crystal & symmetry & case & functional & remark & result \\
\hline
Hg2SnGeP4 & I-4 & - & DFT-PBEsol & - & VRH shear modulus G 34.00 GPa; Hill Young's modulus EH 87.83 GPa; stiffness matrix element C11 100.8 GPa; stiffness matrix element C12 54.56 GPa; stiffness matrix element C13 56.01 GPa; stiffness matrix element C33 97.78 GPa \\
ordered Ga0.8Al0.2As & I-4 & - & MACE-MPA-0 (machine-learned potential) & - & elastic Debye temperature θD 307.4 K \\
TaAu2Cu & P4/mmm & - & EAM (force field) & doubtful: it relaxed to a cell whose proportions differ from the given one's by over 8% & VRH shear modulus G 20.49 GPa; Hill Young's modulus EH 58.23 GPa; stiffness matrix element C11 123.6 GPa; stiffness matrix element C12 120.1 GPa; stiffness matrix element C13 137.2 GPa; stiffness matrix element C33 175.5 GPa \\
copper(I) tetrabromoaluminate & I-4 & lattice fixed to that of CuGaBr4 & PET-MAD-S 1.6 (machine-learned potential) & - & VRH shear modulus G 7.67 GPa; Hill Young's modulus EH 18.64 GPa; stiffness matrix element C11 16.67 GPa; stiffness matrix element C12 3.74 GPa; stiffness matrix element C13 10.33 GPa; stiffness matrix element C33 22.56 GPa \\
Pt2S2SeTe & Cm & - & rev-vdW-DF2 & - & volume 20.1 A^3/atom \\
Li2Ta2Se3S & P3m1 & - & optB88-vdW & - & theoretical smallest valence-to-conduction band gap at the same k-point 1.323 eV \\
Cr6InP & Pm-3 & - & SevenNet-l3i5 (machine-learned potential) & - & bulk modulus B0 307 GPa \\
AuSbAs & P2_13 & - & DFT-PBEsol & - & N(E) within ~0.4 eV of EF 0.395 states/eV per atom; VRH shear modulus G 29.45 GPa; Hill Young's modulus EH 80.14 GPa; stiffness matrix element C11 150.3 GPa; stiffness matrix element C12 68.65 GPa; stiffness matrix element C44 23.61 GPa \\